Calculated properties

Within r²SCAN on HSE06 geometries, a nearest-neighbor N(O)–N(O) pair in low quartz (SiO2) (charge -1, spin 1/2, about C1 symmetry, nucleus: Si with 2 N at 1.64 to 1.67 Å and 2 O at 1.65 Å, 1.67 Å from the atom with the most spin) (remark: HSE06, which gave the structure, may spread the hole too far; the isotropic part lacks core polarization) is found to have a ²⁹Si isotropic hyperfine coupling constant of 43.7 MHz and a b(²⁹Si) (A∥ = a + 2b) of 1.08 MHz.

Si substituting for Mo at the Σ3 (111)[1-10] symmetric tilt grain boundary in bcc Mo (one Si atom per 0.17 nm² of boundary, pulled along its normal at 0 K with the lateral lattice held, 30-site bicrystal 4.5 Å across at its narrowest with boundaries 14 Å apart) was studied in r2SCAN, where its mean lateral stress (at the highest normal stress, tension positive) equals 18.5 GPa and its shear stress on the boundary plane (at the highest normal stress) equals 0.0 GPa.

S-for-Mo substitution at the (112)[1-10] symmetric tilt grain boundary in MoSi2 with the C11b structure (substituting on the most open Mo site, one solute atom per 0.82 nm²) was studied in r2SCAN (remark: not checked against measurements; the solute relaxes over 1 Å off that site), where its energy change on moving the solute from a substitutional site in bulk MoSi2 to the segregation site equals -2.14 eV.

The reaction Ru(tmm)(CO)3 → Ru(tmm)(CO)2* + CO* (Ru(tmm)(CO)3 = tricarbonyl(trimethylenemethane)ruthenium) at a full inhibitor layer of bis(dimethylamino)dimethylsilane (bound by SiMe2(NMe2)2 → SiC4H12N* + C2H6N*; 1.1 per nm²) on TiN (100), bare (1.78 nm² cell, gas at 10 Pa) was studied in transition-state theory on rev-vdW-DF2//r²SCAN+rVV10 (remark: not checked against measurements; its electronic state is in doubt; no saddle was found; the product can fall back, so it assumes a further step that takes 1 s; the products lie above the transition state; with estimated vibrations), where its log10 of the net turnover frequency in s⁻¹ at 150 °C, neglecting competing reactions equals -19.1, its log10 of the net turnover frequency in s⁻¹ at 250 °C, neglecting competing reactions equals -18.1 and its log10 of the net turnover frequency in s⁻¹ at 350 °C, neglecting competing reactions equals -17.3.

the reaction Ru(acac)2(CO)2(g) + 6 H2O(g) → Ru(s) + 12 CO(g) + 13 H2(g) (acac: acetylacetonate) was studied in rev-vdW-DF2 (remark: this method missed its lab check, putting depositions too far uphill), where its reaction energy without zero-point or thermal corrections equals 18.61 eV, its reaction free energy ΔG(T = 200 °C, pi = 1 bar for each gas) equals 3.61 eV, its reaction free energy ΔG(T = 300 °C, pi = 1 bar for each gas) equals 1.15 eV and its reaction free energy ΔG(T = 400 °C, pi = 1 bar for each gas) equals -1.32 eV.

Within r²SCAN-D4//ωB97X-D3(BJ), the gas-phase dissociative ionization e⁻ + Te(NH2)(NEtMe) → Te(NEtMe)⁺ + NH2 + 2 e⁻ (remark: not checked against measurements; a ground state's spin is unsure) is found to have a 0 K thermochemical threshold energy of 9.31 eV.

the gas-phase insertion SiF4 + SiH2 → SiH2FSiF3 was studied in PBE0-D3(BJ)//ωB97X-D3(BJ) (remark: the same calculation in ωB97M-V missed its lab check on activation energies), where its enthalpy barrier at 298 K with respect to the free reactants on the singlet potential energy surface equals -0.9 kJ mol⁻¹.

the breaking of the Si-Ge bond in a cluster model of SiGe, SiH(GeH3)F-GeH3, on reaction with HF in the aqueous phase (3 further explicit waters, etchant at 1 mol/L, associative path) was studied in ωB97M-V/C-PCM//B3LYP-D4 (remark: this method missed its lab check), where its reactant-complex free energy at 25 °C, referenced to the free reactants equals 31.3 kJ mol⁻¹, its ΔG at 25 °C from the separated reactants to the first transition state (Si–F bond formation with hydrogen transfer) equals 39.1 kJ mol⁻¹, its free-energy difference at 25 °C (first intermediate, an adduct, minus separated reactants) equals 41.3 kJ mol⁻¹, its relative free energy of TS2 at 25 °C (Si-Ge cleavage, separated reactants taken as zero) equals 89.0 kJ mol⁻¹, its Gibbs free energy change at 25 °C from the separated reactants to the second intermediate, with the bond broken and a new group bonded to the central atom equals 69.8 kJ mol⁻¹ and its free energy of the H-transfer transition state TS3 relative to the isolated reactants at 25 °C equals 100.6 kJ mol⁻¹.

a 5-layer stack of WS2 in AbA BcB AbA BcB CbC stacking (sites lettered from the bottom, anions in capitals) was studied in optB86b-vdW (remark: not checked against measurements), where its out-of-plane distance between the interfacial atomic planes of layers 1 and 2 from the bottom equals 3.067 Å, its out-of-plane distance between the interfacial atomic planes of layers 2 and 3 from the bottom equals 3.066 Å, its out-of-plane distance between the interfacial atomic planes of layers 3 and 4 from the bottom equals 3.067 Å and its out-of-plane distance between the interfacial atomic planes of layers 4 and 5 from the bottom equals 3.075 Å.

Within r²SCAN+rVV10, Ca-doped m-HfO2 (P21/c), 3.12 cat% Ca, with 1.56% compensating O vacancies (clamped to the polar phase's (111) plane at +3% biaxial strain, in its own lowest orientation, one quasi-random Hf31CaO63 cell) is found to have a CN_eff(Ca) of 5.9, a mean interatomic distance from Ca to its bonded neighbors of 2.282 Å, a CN_eff(Hf) of 6.6, a mean interatomic distance from Hf to its bonded neighbors of 2.126 Å, a CN_eff(O) of 3.4 and a mean interatomic distance from O to its bonded neighbors of 2.127 Å.

Within r²SCAN+rVV10//rev-vdW-DF2, SiH2CH2CHCH2_ads → SiHCH2CHCH2_ads + H_ads on silicon-terminated CoSi2(111) (remark: not checked against measurements) is found to have a reaction energy for separately adsorbed reactants and products of -0.30 eV.

Within r2SCAN, the jump of one solute Cr atom into a neighboring W vacancy in W (Im-3m) (2.74 Å jump with fractional vector 0.5, 0.5, 0.5) (remark: not checked against measurements) is found to have a migration energy Em of 1.35 eV.

Within PBEsol on r²SCAN geometries, the model's 17 Ta atoms bonded to five N and one O in the electrode in a stack of monoclinic HfO2(001) between TaN(001) electrodes (remark: atoms' shifts narrowly missed their lab check; one small model of the interface; the stack has a lower, rebuilt form) is found to have a mean initial-state Ta 4f BE shift vs. the mean BE inside the electrode of 0.25 eV, a minimum initial-state Ta 4f core-level shift relative to the mean line inside the electrode of -0.14 eV and a highest Ta 4f binding energy shift in the initial-state approximation, relative to the average binding energy in the electrode interior of 0.58 eV.

gaseous NiF(dmamp)⁻ (doublet, anion of: (1-dimethylamino-2-methyl-2-propoxo)fluoronickel) was studied in ωB97X-D3(BJ), where its ZPVE equals 5.466 eV.

O(Se) in As2Se3 (C2/m, monoclinic) (on the 4i site with 3 As neighbours at a mean 2.64 Å) was studied in r²SCAN+rVV10, where its minimum O–As interatomic distance in charge state 0 equals 1.72 Å, its Δr(O) from the lattice site, q = 0 equals 0.69 Å, its minimum O–As interatomic distance in charge state -2 equals 1.70 Å and its Δr(O) from the lattice site, q = -2 equals 0.64 Å.

The initial uptake of tricarbonyl(cycloheptatriene)molybdenum after the inhibitor butanethiol (100 Pa; a layer with a one-molecule gap in each cell wherever it stays) on adsorbate-free TiN(100) paired with non-crystalline SiO2 bearing 4.1 OH per square nanometre (precursor at 10 Pa) was studied in transition-state theory on r²SCAN+rVV10 (no better than guessing on published processes) (remark: this method missed its lab check on sticking probabilities; first steps on ideal surfaces, not a film's selectivity; one patch of a glass that a learned potential made; the limits are for a further step that takes 1 s or no time; the slab has a lower form; this approach missed its lab check on selectivity; uptake on SiO2 may be too low; uptake on TiN(100) is rough), where its lower bound of log10 of the TiN(100)-to-SiO2 uptake-rate ratio at 250 °C equals -24.4, its lower bound of log10 of the TiN(100)-to-SiO2 uptake-rate ratio at 350 °C equals -20.7, its upper bound of the log10 uptake-rate ratio of TiN(100) to SiO2 at 250 °C equals -21.6 and its upper bound of the log10 uptake-rate ratio of TiN(100) to SiO2 at 350 °C equals -16.4.

Within PBE0-D3(BJ)//ωB97X-D3(BJ), the gas-phase dissociative ionization e⁻ + InH2(OSiMe3) → InH2⁺ + OSiMe3 + 2 e⁻ (remark: not checked against measurements) is found to have a 0 K thermochemical threshold energy of 10.64 eV.

The reaction GeH4(g) → GeH3* + H* (dissociative adsorption; GeH3 goes to the Ge atom and H to the Si atom) at the two atoms of one dimer (bare Si and bare Ge) on clean Si0.75Ge0.25(001)-(2×1) strained to Si (−1.0%) (2.36 nm² cell) was studied in rev-vdW-DF2//r²SCAN+rVV10 (remark: not checked against measurements; one random arrangement of the alloy), where its adsorption energy before reaction (negative if bound) equals -0.42 eV and its product energy referenced to the separated reactants, at the energetically preferred site found equals -1.75 eV.

Within HSE06 ΔSCF on r²SCAN+rVV10 geometries, a Cl atom (in Cl3Hf; bonded to Hf) of reacted HfCl4 (split into Cl3Hf (on F, O and Zn) and Cl (on Zn)) on fluorinated wurtzite ZnO(10-10), with 11.9 F per nm² (coverage 0.75 per nm²) (remark: its lab check passed, but had no case like this; the surface is metastable, as it has a lower form; other products may be lower) is found to have a Cl 2p3/2 binding energy (referenced to the vacuum level of the adsorbate-free surface, calibrated to one measured line) of 205.24 eV.

single Cr atom on freestanding 1T-TiS2 monolayer with one S vacancy in the top S layer (at the transition state for passing through) was studied in r²SCAN+rVV10, where its signed height from the midplane of the layer, positive above equals 0.07 Å, its Bader charge of Cr equals 0.98 e, its Hirshfeld-partitioned spin magnetization on Cr equals 2.74 μ_B, its net spin moment equals 0 μ_B, its distance of closest approach between Cr and S atoms equals 2.30 Å and its distance of closest approach between Cr and Ti atoms equals 2.53 Å.

The reaction Si-CH3 + H2 → Si-H + CH4 of one molecule with one Si-CH3 bond in low-k organosilicate glass (SiCOH) with a 1:3 CH3:Si ratio (Si30C10O55H30 supercell) (mean over 3 typical bonds) was studied in PBE0-D3(BJ) on r²SCAN+rVV10 geometries (remark: the same calculation in r2SCAN+rVV10 missed its lab check on reaction energies; the glass is a bond-switching model), where its reaction energy E_rxn (w.r.t. the isolated molecule and bare glass, by-product outgassed, negative if downhill) equals -0.02 eV.

Within optB88-vdW on rev-vdW-DF2 geometries, an ordered monolayer of the carboxylic acid C3H6O2 (R-COOH → RCOO* + H*, R = ethyl, H* on a surface anion) on bare anatase TiO2(101) slab (3.45 molecules per nm², 2 per cell) (remark: not checked against measurements) is found to have a reaction energy per molecule relative to the uncoated surface and gas-phase molecules (negative = favorable) of -1.59 eV.

Within PBE0-D3(BJ), the gas-phase reaction Al(CH3CH(CH3)O)(CH3)2 → Al(CH3CH(CH3)O)(CH3) + CH3 (remark: not checked against measurements) is found to have a ΔH_rxn at 298 K of 331.9 kJ mol⁻¹ and an entropy of reaction at 298 K and 1 bar of 150 J/(mol K).

gaseous In(NH3) (name: ammineindium) was studied in CCSD(T)//ωB97X-D3(BJ) (remark: not checked against measurements), where its first vertical ionization energy equals 4.89 eV, its adiabatic IE equals 4.91 eV, its adiabatic electron affinity (AEA) with the anion as a loose complex of fragments equals 0.19 eV and its VDE (fragmented anion, loosely held together) equals 0.46 eV.

Within HSE06, Va(O) in monoclinic HfO2 (P21/c, monoclinic) (on the O site with 4 Hf neighbours at a mean 2.20 Å, net spin 1 μB at charge +1 and 0 μB at charge 0, in a metastable form at charge +1) (remark: the host also self-traps holes; such values missed their lab check) is found to have an emission FWHM at 0 K for hole capture in charge state 0 of 0.49 eV.

Within transition-state theory on ωB97M-V//r²SCAN+rVV10, the etch step *Al + *OH + HF(g) + H2O(g) → *Al-F + H2O(g) + H2O(g) (HF turning OH into H2O, with H2O as the proton's relay) on OH-terminated a-Al2O3, 7.2 OH/nm² (1.11 nm² cell) (remark: not checked against measurements; a lower path may exist; one patch of a glass that a learned potential made; the products lie above the transition state; the surface is metastable, as it has a lower form) is found to have a common logarithm of the elementary-step rate constant in s⁻¹ at 25 °C, referenced to the adsorbed state of 4.5, a common logarithm of the elementary-step rate constant in s⁻¹ at 250 °C, referenced to the adsorbed state of 7.9 and a common logarithm of the elementary-step rate constant in s⁻¹ at 600 °C, referenced to the adsorbed state of 9.7.

Within HSE06 on r²SCAN geometries, an O atom (bonded to 1 In, 1 Ga and 2 Zn at 1.91 to 2.23 Å) in amorphous In-Ga-Zn oxide (In:Ga:Zn = 1:3:2) (defect-free, quenched sample 5) (remark: such values missed their lab check; a learned potential made the glass) is found to have a nuclear quadrupole coupling constant C_Q of ¹⁷O of 3.19 MHz.

Within B2GP-PLYP-D3(BJ)//ωB97X-D3(BJ), electron ionization of gaseous Mo(C6H6)(CO)2 with neutral loss of Mo(CO)2 to leave C6H6⁺ and 2 free electrons (remark: not checked against measurements; a ground state's spin is unsure) is found to have a 0 K thermochemical threshold energy of 12.43 eV.

the gas-phase reaction [Ag(OtBu)]2 → 2 Ag(OtBu) was studied in r²SCAN-D4//PBE0-D3(BJ) (remark: not checked against measurements), where its ΔH_diss(298 K) equals 178.3 kJ mol⁻¹.

Within scalar-relativistic r²SCAN, an isolated pair of neutral Be and Si atoms (lowest electronic state found, spin-unrestricted) is found to have an expectation value of the total spin-squared operator S² at r = 0.05 Å of 0.00, an expectation value of the total spin-squared operator S² at r = 0.07 Å of 0.00, an expectation value of the total spin-squared operator S² at r = 0.1 Å of 0.00, an expectation value of the total spin-squared operator S² at r = 0.125 Å of 0.00, an expectation value of the total spin-squared operator S² at r = 0.15 Å of 0.00 and an expectation value of the total spin-squared operator S² at r = 0.2 Å of 0.00.

the gas-phase dissociative ionization e⁻ + BCl3(NHMe2) → BCl2(NHMe2) + Cl⁺ + 2 e⁻ was studied in r²SCAN-D4//ωB97X-D3(BJ) (remark: not checked against measurements), where its 0 K thermochemical threshold energy equals 17.81 eV.

Within LC-ωPBE-D3(BJ)/SMD//B3LYP-D4, NH4⁺-assisted Ge–Si cleavage by aqueous HF2⁻ in the Ge(SiH3)(OH)2-SiH3 model of SiGe (3 further explicit waters, etchant at 1 mol/L, its parts already together, associative path) (remark: this method missed its lab check; ωB97M-V's barriers for Ge and SiGe are far above those from measured etch rates) is found to have a Gibbs energy of activation at 25 °C taken as the largest increase from the reactants or any preceding minimum of 148.1 kJ mol⁻¹ and a log10(k_Eyring/s⁻¹) per bond at 25 °C with 1 mol/L pre-associated etchant of -13.1.